Calculated properties

## orthorhombic Re2O7 in P212121, no. 19
revPBE results
remark: it relaxed far from the starting structure
formation energy per atom: -1.49 eV atom⁻¹
experiment: formation enthalpy = -1272.8 kJ/mol (298 K)

## beta-GaS in P63/mmc
r2SCANh results
remark: of the electrons alone, at long wavelengths
optical index n: 2.31
birefringence magnitude: 0.389
experiment: refractive index = 2.715 (at 633 nm)